Compound & Space group & Method & Result \\
\hline
Fr4Cu3F10 & C2/m & DFT (r2SCAN) & V/N 19.2 Å3/atom \\
HfNiSi & Pnma & DFT (r2SCAN) & theoretical band gap 0.00 eV \\
Ca$_{3}$LaRh & C2/m & DFT (r2SCAN) & E$_{form}$ -0.31 eV atom⁻¹ \\
HfP$_{2}$O$_{6}$F$_{2}$ & P-3m1 & r2SCAN+rVV10 & average Bader volume of Hf 9.8 Å³; average Bader volume of P 2.7 Å³; average Bader volume of O 16.7 Å³; average Bader volume of F 14.9 Å³ \\
Y$_{3}$PdAl$_{3}$Si$_{2}$ & P-62m & DFT (r2SCAN) & Im ε$_{inter}$ at ħω = 0.5 eV 42; Im ε$_{inter}$ at ħω = 0.75 eV 14; Im ε$_{inter}$ at ħω = 1 eV 15; Im ε$_{inter}$ at ħω = 1.25 eV 20; Im ε$_{inter}$ at ħω = 1.5 eV 23; Im ε$_{inter}$ at ħω = 2 eV 24 \\
Cs$_{4}$B$_{9}$S$_{9}$ & P-1 & DFT (r2SCAN) & electron occupation of the 5p subshell per cesium atom 6.0; band center ε_5p − E$_{VBM}$ of occupied Cs states -7.62 eV; electron occupation of the 2p subshell per boron atom 2.4; electron occupation of the 3p subshell per sulfur atom 4.5; band center ε_3p − E$_{VBM}$ of occupied S states -2.13 eV \\
ScRh$_{4}$Zn$_{3}$ & R-3m & DFT (r2SCAN) & avg. Bader charge (Sc) 1.58 e; avg. Bader charge (Rh) -0.68 e; avg. Bader charge (Zn) 0.38 e \\
Ag$_{2}$HgGeSe$_{2}$S$_{2}$ & C2 & r2SCAN+rVV10 & modulus of rigidity (G) 12.9 GPa; tensile modulus 34.9 GPa; lateral contraction ratio ν 0.36; D$_{calc}$ 6.15 g/cm3; bulk modulus 39.6 GPa; universal anisotropy 0.88 \\
ZnSc$_{2}$Te$_{4}$ spinel & - & r2SCAN+rVV10 & real permittivity ε′ at 633 nm 16; absorptive part ε$_{2}$ of the complex permittivity for 633 nm light 10 \\
Li$_{4}$TeS & P4/mmm & r2SCAN shifted to the HSE06 gap & photon energy hν at the 1 per micron onset of direct absorption 3.96 eV; theoretical absorption threshold measured from the band-gap energy 0.89 eV; photon energy hν at the 10 per micron onset of direct absorption 4.92 eV; direct absorption coefficient at 589 nm 0.00 per μm; maximum theoretical PV efficiency for a 0.5-micrometer-thick absorber (direct absorption only) 0.6 % \\
Ba$_{5}$Al$_{2}$As$_{6}$ & Pbam & r2SCAN+rVV10 & closest Al–As contact distance 2.49 angstrom; shortest As–As distance 2.52 angstrom; closest Ba–As contact distance 3.24 angstrom \\
RbMgRhCl$_{6}$ & P312 & r2SCAN+rVV10 & electron occupation of the 4p subshell per rubidium atom 6.0; band center ε_4p − E$_{VBM}$ of occupied Rb states -9.45 eV; electron occupation of the 4d subshell per rhodium atom 7.6; band center ε_4d − E$_{VBM}$ of occupied Rh states -1.93 eV; electron occupation of the 3p subshell per chlorine atom 5.5; band center ε_3p − E$_{VBM}$ of occupied Cl states -2.50 eV \\
K$_{2}$Pa$_{2}$S$_{5}$ & Cmce & r2SCAN+rVV10 & band center ε_3p − E$_{VBM}$ of occupied S states -3.74 eV \\
C$_{2}$H$_{8}$Cl$_{2}$CoN$_{4}$S$_{2}$ & Cc & r2SCAN+rVV10 & mean Co spin moment together with the spin it induces in its surroundings 3 μ_B \\
U$_{2}$Ru$_{3}$Si$_{5}$ & C2/c & DFT (r2SCAN) & density of electronic states at ε$_{F}$ 0.55 per eV per atom \\
PdZn$_{4}$ & Cmmm & DFT (r2SCAN) & E$_{form}$ -0.21 eV atom⁻¹ \\